Task: estimate the PBEsol on HSE06 geometries result for a Zn-for-Si substitution in 4H-silicon carbide (4H polytype, charge -1, spin 1/2, on the hexagonal site of Si, about Cs symmetry) (remark: a mean over unlike nuclei or directions).
Answer: sum of C atomic spin populations 0.84 electrons, sum of Si atomic spin populations 0.08 electrons and sum of Zn atomic spin populations 0.08 electrons